We ran r²SCAN+rVV10 on the band of the Hf-O stretch of OH bonded to Hf and Zr (one mode per cell) at the reacting site after the step Hf-O-H* + Zr(NMe2)4 → Hf-O-Zr(NMe2)3* + HNMe2 (earlier: HfCl4 binds at O-H and loses Cl as HCl, then H2O replaces the grafted group's Cl with OH, releasing HCl (three times)) on alpha-cristobalite SiO2 (101) surface carrying 4.9 × 10¹⁴ single silanols/cm² (simulation cell of 1.6 nm²) (remark: not checked against measurements; the product may have lower forms; less sure, as it couples to atoms that were held) and found that its IR band intensity per simulation cell (electric field along the surface normal) is 17 km/mol.